r²SCAN gives Mn3Cu3As2P (P-62m) a min(E_non-FM) − E_FM of -233 meV per magnetic atom.